Computed values

1. orthorhombic Ti$_4$SiCN$_2$ [Pmm2]: rMS-RPBEl ΔE$_f$ -0.70 eV atom⁻¹
2. tetragonal MoIr$_2$Zn [P4/mmm]: GGA-PBEsol ΔE$_f$ -0.30 eV atom⁻¹
3. NaAuBaTeSe [P2]: DFT-LDA (remark: doubtful: it includes the strain energy of another functional's geometry) ΔE$_f$ -1.04 eV atom⁻¹
4. AuNi2ZnN [#123]: HSE06 hybrid DFT ΔE$_f$ -0.02 eV atom⁻¹
5. hexagonal AgYAl [P6$_3$/mmc]: DFT-LDA ΔE$_f$ -0.48 eV atom⁻¹
6. ScNbRh4 [F-43m]: r2SCAN meta-GGA ΔE$_f$ -0.44 eV atom⁻¹
7. PtInF6 [C2/m]: rVV10 ΔE$_f$ -1.81 eV atom⁻¹
8. hexagonal TaIrAl [P$\bar{6}$2m]: SevenNet-0 (machine-learned potential) ΔE$_f$ -0.72 eV atom⁻¹